## baddeleyite-type HfO2, Y(Hf)–S(O) complex, charge 0, spin 1/2, on the O site with 3 Hf at a mean 2.08 Å, about C1 symmetry, nucleus: O with 3 Hf at 2.06 to 2.24 Å and 1 S at 2.35 Å, 2.35 Å from the atom with the most spin
DD-PBE0 on HSE06 geometries results
remark: this charge is never the stable one
¹⁷O Fermi contact term: -52.3 MHz
anisotropic ¹⁷O hyperfine coupling constant b (A∥ = a + 2b): -46.6 MHz
nuclear quadrupole coupling constant of ¹⁷O: -3.15 MHz
site spin magnetisation (Voronoi-cell integration): 0.277 electrons